reactant complex of the gas-phase abstraction Ir(EtCp)(cod) + CH3 → Ir(cyclo[C(CHCH3)CHCHCHCH])(cod) + CH4, doublet; cod: 1,5-cyclooctadiene by ωB97X-D3(BJ) → C–H distance (bond broken in the reaction) 1.10 Å, Mayer bond index of the C-H bond that the reaction cleaves 0.94, distance between the C and H atoms that become bonded in the reaction 2.95 Å, Mayer bond order of the new C–H bond made by the reaction 0.00
gaseous CH⁺, singlet, cation of: methylidyne by ωB97X-D3(BJ) → distance between the carbon and hydrogen atoms 1.137 Å
gaseous SiF(CH3)3 by PBE0-D3(BJ) → C-H internuclear distance 1.09 Å, Si-C internuclear distance 1.86 Å, Si-F internuclear distance 1.61 Å
the transition state of the gas-phase abstraction Rh(EtCp)(chd) + H → Rh(cyclo[C(CHCH3)CHCHCHCH])(chd) + H2, doublet path; chd: 1,3-cyclohexadiene by ωB97X-D3(BJ) → distance between the C and H atoms of the bond being broken 1.28 Å, breaking-bond C-H MBO 0.56, H–H distance of the bond being formed 1.02 Å, Mayer bond order of the forming H-H bond 0.41
gas-phase abstraction Ni(tmeda)Cl2 + OH → Ni(CH3N(CH3)CH2CHN(CH3)CH3)Cl2 + H2O, tmeda: tetramethylethylenediamine by ωB97X-D3(BJ) → R_C–H (reacting bond in reactant 1) 1.11 Å, C–H Mayer bond order in the first reactant (reacting bond) 0.93, atomic charge of Ni in the first reactant from Hirshfeld population analysis 0.28 e, Hirshfeld (stockholder) charge on the carbon atom at the site of reaction in the first reactant -0.02 e
transition state of the gas-phase abstraction Ni(EtCp)2 + OH → Ni(cyclo[C(CHCH3)CHCHCHCH])(EtCp) + H2O, doublet path by ωB97X-D3(BJ) → distance between the C and H atoms of the bond being broken 1.18 Å, breaking-bond C-H MBO 0.71, distance between the O and H atoms of the bond being made 1.57 Å, Mayer bond order (MBO) of the O–H bond being formed 0.29
transition state of the gas-phase abstraction Al(CH3CH(CH3)O)(CH3)2 + CH3 → Al(CH3CH(CH3)O)(CH2)(CH3) + CH4, doublet path by ωB97X-D3(BJ) → distance between the C and H atoms of the bond being broken 1.30 Å, breaking-bond C-H MBO 0.56, distance between the C and H atoms of the bond being made 1.41 Å, Mayer bond order (MBO) of the C–H bond being formed 0.48
gas-phase reaction Si(CH3)2(N(CH3)2)2 + Si(O)(OSiH3)3 → Si(CH2)(CH3)(N(CH3)2)2 + Si(OH)(OSiH3)3, second reactant: a molecular model of a non-bridging oxygen, which is an Si-O radical; surface modeled: silica by ωB97X-D3(BJ) → R_C–H (reacting bond in reactant 1) 1.10 Å, C–H Mayer bond order in the first reactant (reacting bond) 0.92, Hirshfeld (stockholder) charge on the carbon atom at the site of reaction in the first reactant -0.24 e
reactant complex of the gas-phase reaction Al(CH3CH(CH3)O)(CH3)2 + Si(O)(OSiH3)3 → Al(CH3CH(CH3)O)(CH2)(CH3) + Si(OH)(OSiH3)3, doublet; second reactant: a molecular model of a non-bridging oxygen, which is an Si-O radical; surface modeled: silica by ωB97X-D3(BJ) → C–H distance (bond broken in the reaction) 1.09 Å, Mayer bond index of the C-H bond that the reaction cleaves 0.93, distance between the O and H atoms that become bonded in the reaction 2.97 Å, Mayer bond order of the new O–H bond made by the reaction 0.00
the transition state of the gas-phase abstraction Ir(EtCp)(chd) + H → Ir(cyclo[C(CH2CH2)CHCHCHCH])(chd) + H2, doublet path; chd: 1,3-cyclohexadiene by ωB97X-D3(BJ) → distance between the C and H atoms of the bond being broken 1.39 Å, breaking-bond C-H MBO 0.44, H–H distance of the bond being formed 0.93 Å, Mayer bond order of the forming H-H bond 0.55
the gas-phase abstraction Ru(cymene)(tmm) + H → Ru(cyclo[C(CH(CH2)(CH3))CHCHC(CH3)CHCH])(tmm) + H2, cymene: p-cymene, tmm: trimethylenemethane by ωB97X-D3(BJ) → R_C–H (reacting bond in reactant 1) 1.10 Å, C–H Mayer bond order in the first reactant (reacting bond) 0.97, atomic charge of Ru in the first reactant from Hirshfeld population analysis 0.34 e, Hirshfeld (stockholder) charge on the carbon atom at the site of reaction in the first reactant -0.12 e
the gas-phase abstraction Ga(C2H5)3 + H → Ga(C2H4)(C2H5)2 + H2 by ωB97X-D3(BJ) → R_C–H (reacting bond in reactant 1) 1.10 Å, C–H Mayer bond order in the first reactant (reacting bond) 0.97, atomic charge of Ga in the first reactant from Hirshfeld population analysis 0.50 e, Hirshfeld (stockholder) charge on the carbon atom at the site of reaction in the first reactant -0.13 e
transition state of the gas-phase abstraction Ti(N(CH3)2)4 + CH3 → Ti(CH3NCH2)(N(CH3)2)3 + CH4, doublet path by ωB97X-D3(BJ) → distance between the C and H atoms of the bond being broken 1.26 Å, breaking-bond C-H MBO 0.62, distance between the C and H atoms of the bond being made 1.48 Å, Mayer bond order (MBO) of the C–H bond being formed 0.42
gas-phase oxidative addition Ir(EtCp) + CH4 → IrH(EtCp)(CH3) by ωB97X-D3(BJ) → product C-H distance for the bond that was broken 2.48 Å, Mayer bond index for the cleaved C-H bond in the product 0.03, new Ir–C bond length in the product 2.05 Å, Ir–C Mayer bond order in the product (new bond) 0.97, new Ir–H bond length in the product 1.61 Å, Ir–H Mayer bond order in the product (new bond) 0.95
gas-phase abstraction Ir(EtCp)(chd) + CH3 → Ir(cyclo[C(CHCH3)CHCHCHCH])(chd) + CH4, chd: 1,3-cyclohexadiene by ωB97X-D3(BJ) → R_C–H (reacting bond in reactant 1) 1.10 Å, C–H Mayer bond order in the first reactant (reacting bond) 0.94, atomic charge of Ir in the first reactant from Hirshfeld population analysis 0.15 e, Hirshfeld (stockholder) charge on the carbon atom at the site of reaction in the first reactant -0.07 e
reactant complex of the gas-phase abstraction Ir(acac)(cod) + H → Ir(cyclo[CH2CH2CHCHCH2CHCHCH])(acac) + H2, doublet; acac: acetylacetonate, cod: 1,5-cyclooctadiene by ωB97X-D3(BJ) → C–H distance (bond broken in the reaction) 1.10 Å, Mayer bond index of the C-H bond that the reaction cleaves 0.94, H–H distance (bond formed in the reaction) 2.69 Å, Mayer bond index for the H-H bond formed by the reaction 0.00
the transition state of the gas-phase abstraction In(CH3)3 + OH → In(CH2)(CH3)2 + H2O, doublet path by ωB97X-D3(BJ) → distance between the C and H atoms of the bond being broken 1.39 Å, breaking-bond C-H MBO 0.51, distance between the O and H atoms of the bond being made 1.26 Å, Mayer bond order (MBO) of the O–H bond being formed 0.44
the gas-phase abstraction Si(CH3)3(N(CH3)2) + OH → Si(CH3)3(N(CH2)(CH3)) + H2O by ωB97X-D3(BJ) → R_C–H (reacting bond in reactant 1) 1.10 Å, C–H Mayer bond order in the first reactant (reacting bond) 0.96, Hirshfeld (stockholder) charge on the carbon atom at the site of reaction in the first reactant -0.07 e
gas-phase abstraction Ru(C2H5)Cp(CO)2 + NH2 → Ru(CH3CH)Cp(CO)2 + NH3 by ωB97X-D3(BJ) → R_C–H (reacting bond in reactant 1) 1.10 Å, C–H Mayer bond order in the first reactant (reacting bond) 0.95, atomic charge of Ru in the first reactant from Hirshfeld population analysis 0.33 e, Hirshfeld (stockholder) charge on the carbon atom at the site of reaction in the first reactant -0.20 e
gaseous CH3NCO by PBE0-D3(BJ) → C-H internuclear distance 1.09 Å, shortest C-N interatomic distance 1.190 Å, longest C–N bond distance 1.43 Å, C-O internuclear distance 1.17 Å
gas-phase abstraction Ir(MeCp)(chd) + O → Ir(cyclo[C(CH2)CHCHCHCH])(chd) + OH, chd: 1,3-cyclohexadiene by ωB97X-D3(BJ) → R_C–H (reacting bond in reactant 1) 1.10 Å, C–H Mayer bond order in the first reactant (reacting bond) 0.96, atomic charge of Ir in the first reactant from Hirshfeld population analysis 0.15 e, Hirshfeld (stockholder) charge on the carbon atom at the site of reaction in the first reactant -0.11 e
gaseous CH2I, name: iodomethyl radical by ωB97X-D3(BJ) → centre-to-ligand C–H distance 1.079 Å, distance between the carbon and iodine atoms 2.025 Å, θ_H-C-H 123 degrees, H–C–I angle 119 degrees
gas-phase abstraction Ru(CH2CHCHCH2)(PhEt) + OH → Ru(cyclo[C(CHCH3)CHCHCHCHCH])(CH2CHCHCH2) + H2O, PhEt: ethylbenzene by ωB97X-D3(BJ) → R_C–H (reacting bond in reactant 1) 1.10 Å, C–H Mayer bond order in the first reactant (reacting bond) 0.94, atomic charge of Ru in the first reactant from Hirshfeld population analysis 0.32 e, Hirshfeld (stockholder) charge on the carbon atom at the site of reaction in the first reactant -0.07 e
gaseous CHBr2, name: dibromomethyl radical by ωB97X-D3(BJ) → distance between the carbon and hydrogen atoms 1.079 Å, centre-to-ligand C–Br distance 1.844 Å, θ_Br-C-Br 120 degrees, Br–C–H angle 118 degrees
gas-phase abstraction Ru(EtCp)2 + H → Ru(cyclo[C(CHCH3)CHCHCHCH])(EtCp) + H2 by ωB97X-D3(BJ) → R_C–H (reacting bond in reactant 1) 1.10 Å, C–H Mayer bond order in the first reactant (reacting bond) 0.94, atomic charge of Ru in the first reactant from Hirshfeld population analysis 0.30 e, Hirshfeld (stockholder) charge on the carbon atom at the site of reaction in the first reactant -0.07 e
the gas-phase abstraction Ru(dmpd)2 + OH → Ru(CH3C(CH2)CHC(CH2)CH2)(dmpd) + H2O, dmpd: 2,4-dimethylpentadienyl by ωB97X-D3(BJ) → R_C–H (reacting bond in reactant 1) 1.10 Å, C–H Mayer bond order in the first reactant (reacting bond) 0.95, atomic charge of Ru in the first reactant from Hirshfeld population analysis 0.38 e, Hirshfeld (stockholder) charge on the carbon atom at the site of reaction in the first reactant -0.11 e
transition state of the gas-phase abstraction Ru(cymene)(chd) + H → Ru(cyclo[CH2CHCHCHCHCH])(cymene) + H2, doublet path; chd: 1,3-cyclohexadiene, cymene: p-cymene by ωB97X-D3(BJ) → distance between the C and H atoms of the bond being broken 1.28 Å, breaking-bond C-H MBO 0.55, H–H distance of the bond being formed 1.01 Å, Mayer bond order of the forming H-H bond 0.39
gaseous CHF2Br, name: bromodifluoromethane by ωB97X-D3(BJ) → distance between the carbon and hydrogen atoms 1.089 Å, centre-to-ligand C–F distance 1.341 Å, distance between the carbon and bromine atoms 1.929 Å, Br–C–F angle 110 degrees, Br–C–H angle 109 degrees, θ_F-C-F 108 degrees
gaseous CHCF by PBE0-D3(BJ) → C-H internuclear distance 1.06 Å, C-C distance 1.19 Å, C-F internuclear distance 1.27 Å
the transition state of the gas-phase abstraction Ir(EtCp)(chd) + CH3 → Ir(cyclo[C(CHCH3)CHCHCHCH])(chd) + CH4, doublet path; chd: 1,3-cyclohexadiene by ωB97X-D3(BJ) → distance between the C and H atoms of the bond being broken 1.29 Å, breaking-bond C-H MBO 0.55, distance between the C and H atoms of the bond being made 1.41 Å, Mayer bond order (MBO) of the C–H bond being formed 0.49
abstraction TS for Ga(CH3)3(g) + OH(g) → Ga(CH2)(CH3)2(g) + H2O(g), doublet path by ωB97X-D3(BJ) → distance between the C and H atoms of the bond being broken 1.39 Å, breaking-bond C-H MBO 0.50, distance between the O and H atoms of the bond being made 1.27 Å, Mayer bond order (MBO) of the O–H bond being formed 0.42
gaseous CH3Br, name: bromomethane by ωB97X-D3(BJ) → centre-to-ligand C–H distance 1.086 Å, distance between the carbon and bromine atoms 1.932 Å, Br–C–H angle 108 degrees, θ_H-C-H 111 degrees